First-principles data

crystal; space group; method; result
Ba2Gd2O5; P4mm; r²SCAN; "electron mass (in the ab plane) 0.99 m_e; electron mass (along c) 0.54 m_e"
LiInF4; Pbcn; r²SCAN; "electron mass (along a) 0.57 m_e; electron mass (along c) 0.59 m_e; electron mass (along b) 0.61 m_e"